r²SCAN+rVV10 predicts that (In<sub>2</sub>O<sub>3</sub>)<sub>0.66</sub>(Al<sub>2</sub>O<sub>3</sub>)<sub>0.34</sub> glass (remark: a learned potential made the glass) has a harmonic heat capacity (500 K) of 0.507 J/(g K) and a harmonic heat capacity (600 K) of 0.526 J/(g K).
r²SCAN+rVV10 gives Ge<sub>5</sub>Sb<sub>32</sub>Se<sub>63</sub> glass (remark: a learned potential made the glass) a harmonic heat capacity (100 K) of 0.203 J/(g K), a harmonic heat capacity (150 K) of 0.234 J/(g K), a harmonic heat capacity (200 K) of 0.248 J/(g K), a harmonic heat capacity (250 K) of 0.256 J/(g K), a harmonic heat capacity (300 K) of 0.260 J/(g K) and a harmonic heat capacity (400 K) of 0.264 J/(g K).